Calculated properties

ωB97M-V//ωB97X-D3(BJ) gives ion-pair production in the gas phase (e + IrO2Br2 → IrOBr2⁺ + O⁻ + e) (remark: not checked against measurements) a thermodynamic threshold energy at 0 K of 11.03 eV.
optB88-vdW//r2SCAN+rVV10 gives the reaction Mo(NMe2)4 → C8H23MoN4* + H* (by C-H scission, on the surface's metal atoms; Mo(NMe2)4 = tetrakis(dimethylamido)molybdenum) at a full inhibitor layer of acetic acid (bound by AcOH → C2H3O2* + ½ H2; 5.6 per nm²) on bare TiN(100) (1.78 nm² cell) (remark: not checked against measurements; from a constrained structure, not a true saddle) a ΔE_TS (vs. separated reactants) of 2.64 eV and an inhibitor-induced shift in transition-state energy (inhibited minus uninhibited surface, each at its best site) of 5.31 eV.